DFT results

The point defect N(O) in monoclinic InGaZnO4 [P2/m] (Ga and Zn ordered in rows, charge 0, spin 1/2, on the O site with 2 Ga and 2 Zn at a mean 2.03 Å, about Cs symmetry) was studied in DD-PBE0 on HSE06 geometries, where its total gallium spin population equals -0.01 electrons, its total indium spin population equals 0.00 electrons, its total nitrogen spin population equals 0.84 electrons, its total oxygen spin population equals 0.15 electrons and its total zinc spin population equals 0.02 electrons.
Within PBEsol on HSE06 geometries, the point defect Li(Ga) in wurtzite GaN [P6_3mc] (charge 0, spin 1, about Cs symmetry) is found to have a total gallium spin population of 0.01 electrons, a total lithium spin population of 0.04 electrons and a total nitrogen spin population of 1.96 electrons.
The point defect P(O) in beta-Ga2O3 (charge +2, spin 1/2, on the O site with 3 Ga at a mean 1.91 Å, about C1 symmetry) was studied in HSE06 (remark: this charge is never the stable one), where its total gallium spin population equals 0.09 electrons, its total oxygen spin population equals 0.32 electrons and its total phosphorus spin population equals 0.59 electrons.